Simulation summary

GeSb2Se6 [C2/c]
functional: r2SCAN+rVV10
density: 4.96 g/cm³
energy above competing phases: 16 meV/atom
cohesive energy: 3.12 eV/atom

BaGa₄C₅ [P2₁/m]
functional: r2SCAN+rVV10
density: 5.02 g/cm³
energy above competing phases: 40 meV/atom
cohesive energy: 5.51 eV/atom
states at Fermi level: 0.18 per eV per atom